Compound & Case & Theory & Remark & log10 of the uptake selectivity for Mo(110) over HfO2 (ratio of rates) at 150 °C & log10 of the uptake selectivity for Mo(110) over HfO2 (ratio of rates) at 250 °C & log10 of the uptake selectivity for Mo(110) over HfO2 (ratio of rates) at 350 °C \\
\hline
clean Mo(110) surface versus an a-HfO2 surface with 6.7 OH groups per nm² & initial uptake of tetrakis(dimethylamido)hafnium after the inhibitor 3-hexyne (100 Pa; a layer with a one-molecule gap in each cell wherever it stays), under 10 Pa of precursor & transition-state theory on r²SCAN+rVV10 (no better than guessing on published processes) & this method missed its lab check on sticking probabilities; first steps on ideal surfaces, not a film's selectivity; one patch of a glass that a learned potential made; this approach missed its lab check on selectivity; uptake on Mo(110) is rough & -5.9 & -6.7 & -7.2 \\